vapor-phase ligand metathesis of In(CH$_3$)$_3$ with BH$_3$ giving InH(CH$_3$)$_2$ and BH$_2$CH$_3$
functional: PW6B95-D3(BJ)//ωB97X-D3(BJ)
remark: not checked against measurements
298 K reaction enthalpy: -37.9 kJ/mol

vapor-phase conversion of TiI₄ and AlH₃ into TiHI₃ and AlH₂I by exchange of ligands
functional: CCSD(T)//ωB97X-D3(BJ)
remark: not checked against measurements
298 K reaction enthalpy: 28.2 kJ/mol

gas-phase reaction PH2(CF3) → PH + CHF3
functional: ωB97M(2)//PBE0-D3(BJ)
remark: not checked against measurements
ΔH_298K for the reaction: 182.9 kJ/mol

gas-phase reaction Ga(tBu)3 → GaH(tBu)2 + Me2C=CH2
functional: r²SCAN-D4//PBE0-D3(BJ)
remark: not checked against measurements
ΔH_298K for the reaction: 72.0 kJ/mol

gas-phase reaction BBr3 + HF → BFBr2 + HBr
functional: ωB97M(2)//PBE0-D3(BJ)
ΔH_298K for the reaction: -66.1 kJ/mol

vapor-phase ligand metathesis of Ir(CH$_2$CHCH$_2$)(CO)$_3$ with Al(CH$_3$)$_3$ giving Ir(CH$_3$)(CO)$_3$ and Al(CH$_2$CHCH$_2$)(CH$_3$)$_2$
functional: r²SCAN-D4//ωB97X-D3(BJ)
remark: not checked against measurements
298 K reaction enthalpy: 43.9 kJ/mol

gas-phase reaction SiCl3(NHiPr) → SiHCl3 + HN=CMe2
functional: ωB97M-V//PBE0-D3(BJ)
remark: not checked against measurements
ΔH_298K for the reaction: 157.6 kJ/mol
ΔG$_{rxn}$ at 298 K and 1 bar: 107 kJ/mol
ΔG$_{rxn}$ at 500 K and 1 bar: 71 kJ/mol
ΔG$_{rxn}$ at 700 K and 1 bar: 35 kJ/mol

gas-phase reaction SiCl3N(C(CH3)(NCH3))(CH3) → SiCl3NHCH3 + CH3NCCH2
functional: RPBE//PBE0-D3(BJ)
remark: not checked against measurements
ΔH_298K of reaction: 95.6 kJ/mol

vapor-phase ligand metathesis of ZnCl$_2$ with SiH$_2$Cl$_2$ giving ZnHCl and SiHCl$_3$
functional: ωB97M-V//ωB97X-D3(BJ)
remark: not checked against measurements
298 K reaction enthalpy: 13.5 kJ/mol
reaction Gibbs energy Δ$_r$G at 100 °C and 1 bar: 14.1 kJ/mol
reaction Gibbs energy Δ$_r$G at 200 °C and 1 bar: 13.8 kJ/mol
reaction Gibbs energy Δ$_r$G at 300 °C and 1 bar: 13.5 kJ/mol
reaction Gibbs energy Δ$_r$G at 400 °C and 1 bar: 13.0 kJ/mol

the gas-phase reaction AlH2(OEt) → AlH2(OH) + C2H4
functional: PBE0-D3(BJ)
remark: not checked against measurements
ΔH_298K for the reaction: 65.0 kJ/mol
reaction entropy ΔS$_r$ (298 K, 1 bar): 143 J/(mol K)

the gas-phase protolysis RhCp(CO)2 + HCOOH → Rh(HCOO)(CO)2 + CpH
functional: ωB97M-V//ωB97X-D3(BJ)
remark: this method missed its lab check on transition metals' reaction enthalpies
298 K reaction enthalpy: 64.5 kJ/mol
reaction Gibbs energy Δ$_r$G at 100 °C and 1 bar: 66.9 kJ/mol
reaction Gibbs energy Δ$_r$G at 200 °C and 1 bar: 67.3 kJ/mol
reaction Gibbs energy Δ$_r$G at 300 °C and 1 bar: 67.7 kJ/mol
reaction Gibbs energy Δ$_r$G at 400 °C and 1 bar: 68.1 kJ/mol

gas-phase reaction WOCl3 → WCl3 + O
functional: ωB97M-V//PBE0-D3(BJ)
remark: not checked against measurements
ΔH_298K of reaction: 653.4 kJ/mol

the gas-phase reaction AsH2(iBu) → AsH + isobutane
functional: ωB97M-V//PBE0-D3(BJ)
remark: not checked against measurements
ΔH_298K for the reaction: 117.7 kJ/mol
ΔG$_{rxn}$ at 298 K and 1 bar: 77 kJ/mol
ΔG$_{rxn}$ at 500 K and 1 bar: 49 kJ/mol
ΔG$_{rxn}$ at 700 K and 1 bar: 21 kJ/mol

gas-phase reaction La(NHtBu)3 → La(NH2)(NHtBu)2 + Me2C=CH2
functional: CCSD(T)//PBE0-D3(BJ)
remark: not checked against measurements
ΔH_298K for the reaction: 68.8 kJ/mol

the gas-phase reaction SnH3Et → SnH2 + C2H6
functional: r²SCAN-D4//PBE0-D3(BJ)
remark: not checked against measurements
ΔH_298K for the reaction: 57.8 kJ/mol

gas-phase reaction AlHMe2 + H2O → AlMe2(OH) + H2
functional: ωB97M(2)//PBE0-D3(BJ)
remark: not checked against measurements
ΔH_298K for the reaction: -130.1 kJ/mol